DFT results

We ran HSE06 hybrid DFT on Ga on Si's site near the interface of SiO2 on the polar faces of GaN (2.0 Å into the amorphous SiO2 from interface 1, the Ga face, (0001), of GaN against SiO2, at a site bonded to 4 O) (remark: one site in one model; this method missed its lab check) and found that its isotropic O-17 hyperfine coupling of the atom with the most spin (charge state 0) is -55.8 MHz. When near-interfacial O_i defect in an a-HfO2/a-InGa3Zn2O8 stack (a-HfO2 side, 3.4 Å from interface 2, nearest neighbors 2 Hf and 1 O (q = +2), 3 Hf (q = -2)) is calculated with HSE06 hybrid DFT (remark: one site in one model; the defect moves or rebonds away from this site; its depth differs with its charge; this method missed its lab check), the isotropic O-17 hyperfine coupling of the atom with the most spin (charge state -1) is -50.5 MHz. When O_i near the SiO2/Al0.25Ga0.75N interfaces (polar faces of Al0.25Ga0.75N) (0.5 Å into the amorphous SiO2 from interface 2, the N face, (000-1), of Al0.25Ga0.75N against SiO2, bonded to 1 Ga + 1 Si at charge +2, bonded to 1 Ga + 1 Si at charge -2) is calculated with HSE06 hybrid DFT (remark: one site in one model; its depth differs with its charge; this method missed its lab check), the isotropic O-17 hyperfine coupling of the atom with the most spin (charge state -1) is -35.6 MHz.